Relaxed structures from a DFT study of Nb on Sn's site in free-standing monolayer 1T-SnS2

They can include metastable forms and reference structures, such as a clean host or a free molecule. Learned potentials proposed many of the starting structures, and made any amorphous part.

A slab (NbS72Sn35, charge +2, net moment 1 μB), relaxed in r2SCAN+rVV10:
108
Lattice="21.931 0 0 -10.9655 18.9928 0 0 0 19" pbc="T T F"
S 5.467 1.067 7.929
S 9.135 1.056 7.911
S 12.805 1.054 7.919
S 16.468 1.064 7.946
S 7.312 4.239 7.925
S 10.968 4.237 7.915
S 14.623 4.236 7.931
S 9.135 7.405 7.949
S 12.798 7.403 7.947
S -1.835 13.715 7.949
S -3.688 16.879 7.945
S 0.006 16.879 7.928
S 0 4.169 8.037
S 3.655 4.222 7.952
S 18.278 4.218 7.96
S -1.814 7.371 7.989
S 1.818 7.373 7.99
S 5.476 7.399 7.967
S 16.458 7.395 7.965
S -3.655 10.547 7.973
S 0.003 10.54 7.974
S 3.66 10.551 7.983
S 7.308 10.559 7.984
S 10.965 10.552 7.973
S 14.624 10.557 7.974
S -5.503 13.733 7.974
S 1.845 13.716 7.958
S 5.506 13.735 7.993
S 9.152 13.723 7.986
S 12.777 13.721 7.977
S -7.378 16.913 8.026
S 3.695 16.879 7.963
S 7.377 16.913 8.043
S 1.655 0.967 8.213
S 20.274 0.967 8.221
S 10.964 17.08 8.23
Sn 3.687 0.046 9.424
Sn 7.324 0.005 9.388
Sn 10.967 0.001 9.381
Sn 14.61 0.004 9.406
Sn 18.248 0.046 9.443
Sn 1.881 3.176 9.433
Sn 5.511 3.183 9.394
Sn 9.149 3.168 9.373
Sn 12.785 3.168 9.377
Sn 16.423 3.184 9.406
Sn 20.055 3.175 9.441
Sn -3.657 6.341 9.443
Sn 3.661 6.341 9.441
Sn 7.319 6.339 9.416
Sn 10.967 6.334 9.402
Sn 14.615 6.34 9.416
Sn 9.14 9.494 9.449
Sn 12.794 9.494 9.443
Sn 10.967 12.635 9.449
Sn -7.31 12.658 9.445
Sn -3.655 12.669 9.427
Sn 0.002 12.667 9.413
Sn 3.659 12.669 9.445
Sn -1.826 15.833 9.397
Sn 1.829 15.833 9.409
Sn 0.002 6.333 9.478
Sn -5.482 9.5 9.453
Sn -1.824 9.495 9.45
Sn 1.827 9.495 9.455
Sn 5.486 9.5 9.464
Sn 7.313 12.658 9.461
Sn -5.483 15.831 9.453
Sn 5.486 15.831 9.475
Sn 9.165 15.782 9.466
Sn 12.77 15.781 9.455
Nb 0.003 -0.002 10.096
S 10.965 2.11 10.847
S 3.683 2.124 10.912
S 7.319 2.113 10.856
S 14.613 2.117 10.868
S 18.252 2.127 10.925
S -1.836 5.256 10.925
S 1.84 5.254 10.922
S 5.492 5.268 10.888
S 9.144 5.262 10.869
S 12.791 5.264 10.871
S 16.442 5.273 10.893
S -3.653 8.44 10.915
S 0 8.442 10.929
S 3.655 8.437 10.919
S 7.317 8.43 10.909
S 10.969 8.426 10.899
S 14.619 8.434 10.904
S -5.477 11.619 10.909
S -1.824 11.617 10.9
S 1.822 11.615 10.907
S 5.481 11.616 10.924
S 9.142 11.605 10.922
S 12.798 11.606 10.914
S -7.32 14.783 10.92
S -3.645 14.783 10.897
S -0.002 14.778 10.878
S 3.645 14.783 10.914
S 7.327 14.782 10.937
S -1.827 17.944 10.857
S 1.824 17.945 10.867
S -5.484 17.964 10.891
S 5.487 17.966 10.911
S 10.971 14.757 10.952
S 0.003 2.116 11.078
S -9.123 17.945 11.08
S 9.131 17.944 11.089

A slab (NbS72Sn35, charge +2, net moment 1 μB), relaxed in r2SCAN+rVV10:
108
Lattice="21.931 0 0 -10.9655 18.9928 0 0 0 19" pbc="T T F"
S 1.836 1.061 7.931
S 20.103 1.074 7.909
S 10.983 16.883 7.912
S 7.321 10.553 8.043
S 5.481 13.718 8.043
S 9.147 13.738 8.046
S 7.302 16.878 8.024
S 5.466 1.031 8.086
S 9.129 1.051 8.078
S 12.796 1.063 8.065
S 16.464 1.052 8.052
S 0.001 4.248 8.083
S 3.63 4.213 8.075
S 7.307 4.214 8.058
S 10.97 4.227 8.075
S 14.626 4.236 8.079
S 18.302 4.235 8.094
S -1.83 7.394 8.138
S 1.814 7.383 8.097
S 5.477 7.376 8.057
S 9.149 7.384 8.066
S 12.803 7.39 8.102
S 16.456 7.393 8.134
S -0.021 10.549 8.117
S 3.639 10.548 8.059
S 10.986 10.552 8.07
S 14.633 10.558 8.134
S -5.476 13.717 8.149
S -1.845 13.711 8.129
S 1.806 13.712 8.074
S 12.822 13.74 8.099
S -7.285 16.869 8.1
S -3.663 16.873 8.12
S -0.015 16.876 8.083
S 3.649 16.884 8.053
S -3.658 10.555 8.156
Nb 21.928 -0.001 8.902
Sn 10.969 0.001 9.533
Sn 5.484 3.167 9.521
Sn 9.137 3.166 9.534
Sn 12.798 3.166 9.545
Sn 16.452 3.166 9.522
Sn 3.659 6.338 9.546
Sn 7.311 6.328 9.523
Sn 5.484 9.498 9.502
Sn 9.143 9.501 9.525
Sn 3.651 12.661 9.516
Sn 7.305 12.66 9.507
Sn 10.967 12.664 9.517
Sn 1.824 15.826 9.531
Sn 5.458 15.815 9.516
Sn 9.082 15.823 9.523
Sn 3.651 18.99 9.523
Sn 7.284 18.95 9.517
Sn 7.322 0.002 9.567
Sn -1.804 3.212 9.562
Sn 1.81 3.213 9.568
Sn -3.656 6.342 9.604
Sn 10.969 6.332 9.56
Sn 14.625 6.333 9.586
Sn 0.001 6.361 9.599
Sn -5.481 9.496 9.619
Sn -1.83 9.505 9.62
Sn 1.829 9.506 9.558
Sn 12.797 9.499 9.577
Sn -7.301 12.652 9.609
Sn -3.648 12.655 9.633
Sn 0.002 12.663 9.581
Sn -9.082 15.82 9.58
Sn -5.454 15.814 9.619
Sn -1.817 15.826 9.588
Sn -7.276 18.956 9.58
S 0.007 1.913 10.785
S -9.308 18.041 10.789
S 9.306 18.03 10.758
S 3.61 2.089 10.974
S 7.295 2.119 11.008
S 10.966 2.109 11.007
S 14.645 2.097 10.998
S 18.333 2.062 10.956
S 16.46 5.239 11.039
S 1.83 5.278 11.042
S 5.479 5.266 10.997
S 9.128 5.275 11.003
S 12.794 5.264 11.027
S 3.673 8.446 11.008
S 7.307 8.446 10.986
S 10.952 8.451 11.018
S 1.852 11.612 11.025
S 5.489 11.607 10.981
S 9.134 11.63 10.983
S 12.764 11.631 11.036
S 0.021 14.781 11.038
S 3.658 14.768 10.993
S 7.299 14.781 10.988
S 10.948 14.839 10.956
S 1.836 17.94 11
S 5.494 17.923 10.992
S -1.817 17.951 11.033
S -1.81 5.262 11.062
S -3.651 8.434 11.085
S 14.611 8.438 11.062
S 0.02 8.452 11.063
S -5.488 11.61 11.091
S -1.807 11.613 11.082
S -7.313 14.788 11.076
S -3.636 14.779 11.082
S -5.483 17.941 11.06

A slab (NbS72Sn35, charge +1), relaxed in r2SCAN+rVV10:
108
Lattice="21.931 0 0 -10.9655 18.9928 0 0 0 19" pbc="T T F"
S 5.481 1.065 7.944
S 7.315 4.224 7.937
S 10.967 4.219 7.936
S 14.619 4.222 7.945
S 9.137 7.388 7.936
S 12.796 7.387 7.938
S 10.966 10.547 7.941
S 12.784 13.714 7.947
S 9.138 1.048 7.953
S 12.797 1.048 7.958
S 16.454 1.063 7.959
S 0 4.163 8.031
S 3.659 4.214 7.95
S 18.271 4.213 7.957
S -1.815 7.371 7.991
S 1.815 7.372 7.991
S 5.475 7.389 7.956
S 16.456 7.387 7.959
S 0.001 10.549 7.998
S -3.649 10.554 7.983
S 3.649 10.555 7.986
S 7.305 10.559 7.958
S 14.627 10.556 7.955
S -5.488 13.735 7.985
S -1.828 13.718 7.995
S 1.83 13.718 7.998
S 5.489 13.736 7.992
S 9.147 13.719 7.955
S -7.36 16.912 8.024
S -3.673 16.879 7.985
S 0.002 16.876 7.983
S 3.675 16.879 7.992
S 7.359 16.911 8.033
S 1.669 0.965 8.2
S 20.26 0.964 8.203
S 10.966 17.066 8.2
Sn 3.688 0.047 9.415
Sn 7.322 0.003 9.426
Sn 10.967 0 9.43
Sn 14.614 0.003 9.436
Sn 18.25 0.045 9.434
Sn 1.882 3.169 9.426
Sn 5.51 3.182 9.409
Sn 9.146 3.168 9.406
Sn 12.787 3.168 9.411
Sn 16.423 3.18 9.423
Sn 20.051 3.166 9.43
Sn 3.662 6.338 9.432
Sn 7.317 6.337 9.407
Sn 10.966 6.331 9.402
Sn 14.616 6.336 9.412
Sn 18.27 6.336 9.435
Sn -5.482 9.496 9.432
Sn 5.483 9.498 9.432
Sn 9.137 9.49 9.409
Sn 12.795 9.49 9.409
Sn 10.964 12.632 9.415
Sn 7.308 12.655 9.434
Sn 14.623 12.652 9.428
Sn 9.162 15.784 9.431
Sn 12.768 15.776 9.417
Sn 0 6.328 9.475
Sn -1.826 9.496 9.459
Sn 1.827 9.497 9.46
Sn -3.654 12.663 9.455
Sn 0.001 12.662 9.469
Sn 3.655 12.663 9.46
Sn -5.484 15.829 9.467
Sn -1.827 15.826 9.455
Sn 1.829 15.827 9.459
Sn 5.486 15.829 9.477
Nb 0.004 -0.001 10.062
S 3.675 2.119 10.911
S 7.312 2.115 10.88
S 10.964 2.116 10.882
S 14.615 2.116 10.89
S 18.256 2.123 10.923
S -1.836 5.249 10.914
S 1.839 5.248 10.913
S 5.49 5.274 10.883
S 9.139 5.276 10.87
S 12.79 5.277 10.874
S 16.441 5.277 10.89
S -3.659 8.435 10.909
S 0.001 8.433 10.931
S 3.66 8.433 10.909
S 7.315 8.438 10.883
S 10.966 8.439 10.872
S 14.616 8.44 10.884
S -5.491 11.609 10.906
S -1.832 11.605 10.927
S 1.832 11.605 10.929
S 5.492 11.606 10.91
S 9.142 11.601 10.886
S 12.791 11.603 10.883
S -7.339 14.779 10.905
S -3.663 14.777 10.926
S -0.001 14.777 10.927
S 3.662 14.776 10.932
S 7.339 14.775 10.915
S 10.969 14.751 10.915
S -1.833 17.945 10.904
S 1.831 17.945 10.909
S -5.502 17.961 10.904
S 5.5 17.959 10.916
S -0.002 2.109 11.062
S -9.139 17.939 11.057
S 9.136 17.936 11.064

A slab (NbS72Sn35, net moment 1 μB), relaxed in r2SCAN+rVV10:
108
Lattice="21.931 0 0 -10.9655 18.9928 0 0 0 19" pbc="T T F"
S 16.448 1.058 7.942
S 10.968 4.221 7.949
S 14.619 4.221 7.945
S 18.272 4.219 7.936
S 5.481 1.059 7.967
S 9.136 1.051 7.959
S 12.794 1.051 7.953
S 0 4.212 7.971
S 3.659 4.218 7.966
S 7.314 4.224 7.953
S -1.821 7.389 7.956
S 1.825 7.386 7.96
S 5.482 7.389 7.956
S 9.139 7.388 7.953
S 12.795 7.388 7.951
S 16.451 7.39 7.951
S -3.658 10.562 7.965
S -0.003 10.557 7.964
S 3.651 10.555 7.961
S 7.31 10.555 7.961
S 10.965 10.551 7.96
S 14.622 10.558 7.962
S -5.494 13.738 7.986
S -1.837 13.723 7.974
S 1.822 13.718 7.967
S 5.481 13.72 7.967
S 9.142 13.716 7.974
S 12.787 13.717 7.971
S -7.359 16.91 8.037
S -3.678 16.883 7.985
S -0.009 16.88 7.966
S 3.655 16.876 7.962
S 7.313 16.883 7.976
S 1.717 0.983 8.126
S 20.217 0.985 8.087
S 10.969 17.012 8.124
Sn 7.313 0.006 9.435
Sn 10.968 0.001 9.424
Sn 14.626 -0.001 9.417
Sn 18.287 0.018 9.396
Sn 20.092 3.143 9.387
Sn 1.842 3.171 9.447
Sn 5.495 3.178 9.426
Sn 9.145 3.168 9.418
Sn 12.798 3.165 9.414
Sn 16.45 3.165 9.409
Sn -3.651 6.326 9.411
Sn 0 6.326 9.431
Sn 3.657 6.337 9.424
Sn 7.314 6.335 9.42
Sn 10.969 6.33 9.417
Sn 14.624 6.329 9.413
Sn -5.481 9.495 9.424
Sn -1.828 9.496 9.426
Sn 1.826 9.497 9.427
Sn 5.481 9.498 9.424
Sn 9.137 9.494 9.425
Sn 12.795 9.491 9.422
Sn 10.961 12.649 9.435
Sn -3.659 12.666 9.44
Sn -0.002 12.664 9.435
Sn 3.654 12.664 9.43
Sn 7.306 12.659 9.432
Sn 14.617 12.66 9.439
Sn -1.833 15.83 9.441
Sn 1.827 15.829 9.431
Sn 5.485 15.83 9.438
Sn 3.666 0.042 9.456
Sn -5.493 15.835 9.474
Sn 9.138 15.815 9.451
Sn 12.76 15.802 9.453
Nb -10.876 18.946 9.821
S 0.01 2.112 10.928
S 3.695 2.124 10.925
S 7.322 2.121 10.891
S 10.972 2.114 10.884
S 14.626 2.113 10.878
S 18.281 2.113 10.884
S -1.832 5.258 10.874
S 1.84 5.292 10.9
S 5.491 5.284 10.891
S 9.143 5.278 10.883
S 12.797 5.275 10.879
S 16.45 5.272 10.876
S -3.655 8.435 10.886
S -0.001 8.44 10.892
S 3.657 8.444 10.891
S 7.312 8.44 10.889
S 10.967 8.436 10.886
S 14.623 8.435 10.885
S -5.486 11.604 10.9
S -1.83 11.606 10.899
S 1.826 11.606 10.896
S 5.48 11.602 10.895
S 9.136 11.598 10.898
S 12.792 11.594 10.896
S 10.978 14.741 10.929
S -7.328 14.769 10.92
S -3.656 14.774 10.916
S -0.002 14.775 10.9
S 3.653 14.774 10.898
S 7.301 14.755 10.907
S -1.827 17.944 10.899
S 1.83 17.943 10.89
S 9.138 17.929 10.923
S -5.482 17.957 10.92
S 5.49 17.951 10.882
S -9.121 17.932 11.064

A slab (NbS72Sn35, net moment 1 μB), relaxed in r2SCAN+rVV10:
108
Lattice="21.931 0 0 -10.9655 18.9928 0 0 0 19" pbc="T T F"
S 10.962 16.863 7.935
S 20.095 1.05 8.064
S 1.837 1.052 8.083
S 5.504 1.056 8.099
S 9.143 1.057 8.11
S 12.789 1.057 8.111
S 16.427 1.055 8.098
S -0.004 4.218 8.118
S 3.643 4.222 8.122
S 7.312 4.224 8.109
S 10.967 4.223 8.111
S 14.622 4.223 8.112
S 18.293 4.217 8.128
S -1.826 7.383 8.126
S 1.824 7.382 8.123
S 5.479 7.386 8.114
S 9.138 7.389 8.107
S 12.796 7.388 8.109
S 16.453 7.384 8.119
S -3.652 10.547 8.118
S -0.002 10.548 8.12
S 3.649 10.546 8.115
S 7.306 10.552 8.102
S 10.966 10.552 8.088
S 14.624 10.553 8.106
S -5.471 13.712 8.108
S -1.826 13.714 8.115
S 1.822 13.714 8.114
S 5.468 13.711 8.105
S 9.122 13.724 8.077
S 12.806 13.731 8.083
S -7.29 16.858 8.074
S -3.647 16.882 8.106
S -0.002 16.882 8.111
S 3.643 16.881 8.105
S 7.277 16.855 8.068
Nb 10.956 18.894 9.174
Sn 10.965 12.675 9.528
Sn -9.1 15.845 9.55
Sn 9.096 15.839 9.538
Sn 7.298 18.983 9.547
Sn 7.316 0.004 9.573
Sn 10.965 0.003 9.578
Sn 14.615 0.002 9.573
Sn -1.802 3.165 9.613
Sn 1.808 3.166 9.606
Sn 5.481 3.166 9.568
Sn 9.138 3.169 9.577
Sn 12.794 3.168 9.578
Sn 16.453 3.164 9.57
Sn -3.653 6.326 9.592
Sn 0 6.33 9.592
Sn 3.655 6.327 9.586
Sn 7.31 6.333 9.576
Sn 10.966 6.335 9.573
Sn 14.622 6.332 9.58
Sn -5.482 9.495 9.582
Sn -1.827 9.493 9.589
Sn 1.826 9.492 9.586
Sn 5.481 9.495 9.577
Sn 9.139 9.503 9.564
Sn 12.792 9.503 9.567
Sn -7.306 12.665 9.566
Sn -3.652 12.659 9.581
Sn -0.001 12.659 9.582
Sn 3.649 12.657 9.578
Sn 7.304 12.663 9.562
Sn -5.469 15.825 9.569
Sn -1.825 15.827 9.577
Sn 1.822 15.827 9.577
Sn 5.465 15.823 9.567
Sn -7.298 18.988 9.555
S 0.002 1.975 10.911
S -9.253 18 10.876
S 9.256 17.999 10.869
S 3.655 2.109 11.029
S 7.31 2.114 11.039
S 10.966 2.115 11.044
S 14.624 2.111 11.041
S 18.285 2.104 11.027
S 5.489 5.274 11.044
S 9.14 5.282 11.041
S 12.791 5.281 11.043
S 16.445 5.271 11.047
S 3.658 8.441 11.049
S 14.615 8.45 11.042
S 7.316 8.45 11.038
S 10.965 8.454 11.033
S -5.488 11.61 11.043
S 1.827 11.606 11.049
S 5.487 11.609 11.039
S 9.148 11.629 11.017
S 12.78 11.629 11.019
S -7.308 14.78 11.033
S -3.653 14.773 11.043
S -0.001 14.772 11.046
S 3.651 14.771 11.042
S 7.307 14.778 11.028
S 10.965 14.829 10.963
S -5.484 17.935 11.031
S -1.828 17.939 11.042
S 1.827 17.939 11.043
S 5.484 17.933 11.029
S -1.823 5.278 11.065
S 1.825 5.278 11.061
S -3.658 8.441 11.053
S 0.001 8.443 11.056
S -1.828 11.607 11.051

A slab (NbS72Sn35, charge -1, net moment 2 μB), relaxed in r2SCAN+rVV10:
108
Lattice="21.931 0 0 -10.9655 18.9928 0 0 0 19" pbc="T T F"
S 5.498 1.054 8.033
S 9.141 1.052 8.035
S 12.791 1.052 8.038
S 16.433 1.054 8.039
S -0.002 4.242 8.023
S 3.663 4.234 8.031
S 7.313 4.222 8.034
S 10.966 4.22 8.036
S 14.618 4.221 8.038
S 18.267 4.233 8.035
S -1.828 7.394 8.033
S 1.826 7.394 8.031
S 5.482 7.39 8.033
S 9.138 7.387 8.035
S 12.793 7.386 8.036
S 16.448 7.389 8.035
S 10.965 10.549 8.037
S -3.653 10.553 8.033
S 0 10.556 8.033
S 3.653 10.554 8.034
S 7.307 10.551 8.036
S 14.624 10.55 8.036
S -5.477 13.714 8.035
S -1.825 13.716 8.035
S 1.825 13.716 8.036
S 5.476 13.715 8.038
S 9.13 13.704 8.038
S 12.8 13.704 8.037
S -7.293 16.871 8.027
S -3.649 16.877 8.034
S 0.001 16.879 8.036
S 3.649 16.878 8.039
S 7.291 16.872 8.032
S 1.8 1.039 8.064
S 20.127 1.039 8.068
S 10.964 16.911 8.07
Nb 0 -0.001 9.484
Sn 3.64 0.001 9.498
Sn 7.305 0 9.499
Sn 10.965 0 9.502
Sn 14.626 0 9.505
Sn 18.29 0.001 9.506
Sn -1.82 3.152 9.5
Sn 1.818 3.152 9.495
Sn 5.474 3.161 9.497
Sn 9.135 3.164 9.5
Sn 12.795 3.164 9.503
Sn 16.456 3.161 9.502
Sn -3.652 6.326 9.5
Sn 0 6.321 9.499
Sn 3.652 6.326 9.497
Sn 7.307 6.329 9.499
Sn 10.965 6.331 9.5
Sn 14.623 6.329 9.502
Sn -5.483 9.496 9.5
Sn -1.828 9.493 9.498
Sn 1.827 9.493 9.498
Sn 5.483 9.496 9.5
Sn 9.137 9.499 9.501
Sn 12.793 9.499 9.502
Sn -7.313 12.666 9.502
Sn -3.658 12.663 9.499
Sn 0 12.662 9.499
Sn 3.658 12.663 9.501
Sn 7.313 12.666 9.503
Sn 10.965 12.67 9.502
Sn -9.146 15.839 9.503
Sn -5.491 15.833 9.501
Sn -1.83 15.829 9.5
Sn 1.83 15.829 9.502
Sn 5.49 15.832 9.506
Sn 9.143 15.841 9.505
S 0.002 2.074 10.922
S -9.17 17.958 10.924
S 9.172 17.958 10.928
S 3.672 2.122 10.971
S 7.316 2.115 10.964
S 10.964 2.114 10.967
S 14.614 2.116 10.97
S 18.258 2.122 10.977
S -1.834 5.288 10.965
S 1.835 5.288 10.963
S 5.489 5.279 10.963
S 9.14 5.277 10.964
S 12.789 5.278 10.966
S 16.441 5.28 10.967
S -3.659 8.442 10.964
S 0 8.443 10.962
S 3.658 8.441 10.963
S 7.313 8.439 10.965
S 10.965 8.437 10.965
S 14.618 8.439 10.967
S -5.483 11.602 10.965
S -1.828 11.606 10.963
S 1.827 11.605 10.964
S 5.483 11.602 10.966
S 9.139 11.598 10.969
S 12.792 11.599 10.968
S -7.303 14.76 10.968
S -3.653 14.771 10.964
S -0.001 14.772 10.965
S 3.652 14.77 10.968
S 7.303 14.758 10.971
S 10.966 14.751 10.977
S -5.468 17.938 10.965
S -1.826 17.94 10.965
S 1.824 17.94 10.968
S 5.468 17.938 10.972

A slab (NbS72Sn35, charge -1), relaxed in r2SCAN+rVV10:
108
Lattice="21.931 0 0 -10.9655 18.9928 0 0 0 19" pbc="T T F"
S 16.405 1.048 8.038
S 20.11 1.053 7.984
S 9.107 13.691 8.032
S 7.221 16.827 7.991
S 10.962 16.883 7.953
S 1.825 1.054 8.118
S 5.517 1.067 8.091
S 9.142 1.056 8.078
S 12.787 1.055 8.067
S -0.017 4.217 8.078
S 3.675 4.24 8.1
S 7.316 4.226 8.089
S 10.971 4.225 8.078
S 14.621 4.219 8.068
S 18.297 4.214 8.075
S -1.825 7.382 8.081
S 1.83 7.379 8.083
S 5.481 7.389 8.084
S 9.143 7.392 8.079
S 12.796 7.389 8.075
S 16.456 7.384 8.075
S -3.658 10.547 8.073
S -0.005 10.544 8.072
S 3.641 10.537 8.071
S 7.305 10.547 8.069
S 10.963 10.552 8.063
S 14.622 10.558 8.072
S -5.482 13.719 8.073
S -1.833 13.714 8.067
S 1.809 13.705 8.062
S 5.456 13.696 8.055
S 12.8 13.739 8.062
S -7.314 16.859 8.061
S -3.656 16.888 8.073
S -0.017 16.877 8.064
S 3.623 16.872 8.053
Nb 10.921 18.947 9.189
Sn 7.315 0.009 9.549
Sn 10.965 0.001 9.536
Sn 16.463 3.147 9.519
Sn 9.145 3.169 9.55
Sn 12.802 3.163 9.538
Sn -3.647 6.314 9.543
Sn 10.971 6.335 9.543
Sn 14.628 6.326 9.538
Sn -5.484 9.496 9.538
Sn -1.829 9.488 9.54
Sn 1.824 9.486 9.54
Sn 5.482 9.495 9.542
Sn 9.139 9.508 9.537
Sn 12.792 9.507 9.535
Sn -7.318 12.677 9.535
Sn -3.661 12.663 9.536
Sn -0.007 12.657 9.53
Sn 3.645 12.653 9.529
Sn 7.299 12.664 9.523
Sn 10.957 12.688 9.508
Sn -5.488 15.838 9.538
Sn -1.836 15.829 9.532
Sn 1.815 15.824 9.525
Sn 5.46 15.817 9.511
Sn 9.098 15.839 9.469
Sn -9.126 15.866 9.54
Sn 3.65 18.985 9.523
Sn 7.3 18.959 9.477
Sn 3.664 0.007 9.577
Sn -1.792 3.149 9.561
Sn 1.833 3.164 9.591
Sn 5.49 3.17 9.56
Sn 0.004 6.316 9.55
Sn 3.664 6.327 9.558
Sn 7.316 6.337 9.552
S 9.266 18.006 10.822
S -0.007 1.974 10.89
S -9.26 17.998 10.879
S 3.706 2.142 11.047
S 7.331 2.119 11.022
S 10.98 2.117 11.009
S 14.627 2.104 10.994
S 18.3 2.111 10.974
S -1.825 5.272 11.02
S 1.837 5.294 11.033
S 5.501 5.288 11.025
S 9.155 5.286 11.014
S 12.798 5.277 11.005
S 16.451 5.263 10.998
S -3.66 8.436 11.005
S 0 8.443 11.009
S 3.656 8.444 11.013
S 14.621 8.446 11.002
S 7.324 8.454 11.011
S 10.969 8.45 11.003
S -5.491 11.608 11.001
S -1.832 11.605 11
S 1.819 11.602 11
S 5.482 11.606 11
S 9.138 11.622 10.99
S 12.782 11.623 10.99
S -7.311 14.78 11.007
S -3.653 14.773 11.001
S -0.009 14.768 10.996
S 3.644 14.767 10.99
S 7.289 14.767 10.975
S 10.976 14.811 10.953
S -5.457 17.934 11.022
S -1.825 17.937 11.005
S 1.825 17.938 10.996
S 5.461 17.921 10.977

A slab (NbS72Sn35, charge -1, net moment 2 μB), relaxed in HSE06:
108
Lattice="21.9573 0 0 -10.9787 19.0156 0 0 0 19" pbc="T T F"
S 0 4.246 8.049
S -1.83 7.399 8.047
S 1.831 7.399 8.048
S -3.66 10.562 8.039
S 0.001 10.564 8.035
S 3.66 10.562 8.04
S -5.485 13.729 8.039
S -1.828 13.732 8.03
S 1.829 13.732 8.03
S 5.486 13.729 8.04
S -7.302 16.894 8.041
S -3.655 16.902 8.04
S 0 16.904 8.035
S 3.655 16.902 8.039
S 7.303 16.894 8.042
S 1.81 1.047 8.093
S 20.147 1.047 8.093
S 5.501 1.059 8.058
S 9.151 1.059 8.052
S 12.806 1.059 8.052
S 16.457 1.058 8.057
S 3.666 4.236 8.062
S 7.321 4.228 8.064
S 10.978 4.227 8.063
S 14.637 4.227 8.062
S 18.292 4.236 8.061
S 5.492 7.395 8.057
S 9.149 7.394 8.064
S 12.808 7.394 8.063
S 16.466 7.396 8.055
S 7.319 10.56 8.053
S 10.979 10.56 8.059
S 14.639 10.56 8.051
S 9.144 13.722 8.054
S 12.814 13.722 8.054
S 10.979 16.926 8.09
Nb 0 0 9.508
Sn 3.639 -0.001 9.507
Sn 7.313 0 9.499
Sn 10.979 0 9.495
Sn 14.645 0 9.499
Sn 18.318 -0.001 9.508
Sn -1.819 3.151 9.512
Sn 1.819 3.152 9.512
Sn 5.48 3.164 9.512
Sn 9.146 3.168 9.511
Sn 12.812 3.168 9.51
Sn 16.478 3.164 9.51
Sn -3.656 6.333 9.504
Sn 0 6.328 9.502
Sn 3.657 6.333 9.506
Sn 7.316 6.337 9.514
Sn 10.979 6.339 9.515
Sn 14.641 6.337 9.511
Sn -5.489 9.507 9.497
Sn -1.83 9.504 9.488
Sn 1.83 9.504 9.489
Sn 5.49 9.508 9.5
Sn 9.149 9.511 9.51
Sn 12.809 9.511 9.508
Sn -7.322 12.682 9.497
Sn -3.662 12.678 9.483
Sn 0 12.677 9.478
Sn 3.663 12.678 9.484
Sn 7.322 12.682 9.498
Sn 10.979 12.688 9.506
Sn -1.832 15.848 9.481
Sn 1.833 15.848 9.481
Sn -9.158 15.864 9.505
Sn -5.498 15.851 9.492
Sn 5.498 15.851 9.492
Sn 9.158 15.864 9.505
S 0 2.089 10.93
S -3.66 8.457 10.945
S 0 8.459 10.941
S 3.66 8.458 10.948
S -5.485 11.619 10.941
S -1.828 11.623 10.931
S 1.828 11.623 10.932
S 5.485 11.619 10.943
S -7.308 14.777 10.946
S -3.654 14.787 10.933
S 0 14.788 10.928
S 3.654 14.787 10.933
S 7.308 14.777 10.947
S -9.167 17.969 10.925
S -5.472 17.955 10.948
S -1.825 17.956 10.941
S 1.825 17.956 10.94
S 5.472 17.955 10.948
S 9.168 17.969 10.926
S 3.68 2.123 10.97
S 7.328 2.114 10.958
S 10.979 2.111 10.955
S 14.63 2.114 10.957
S 18.277 2.123 10.97
S -1.836 5.297 10.955
S 1.836 5.297 10.956
S 5.496 5.287 10.962
S 9.152 5.283 10.963
S 12.807 5.283 10.962
S 16.462 5.287 10.959
S 7.319 8.453 10.958
S 10.979 8.45 10.961
S 14.639 8.452 10.955
S 9.147 11.614 10.955
S 12.811 11.613 10.955
S 10.979 14.767 10.964
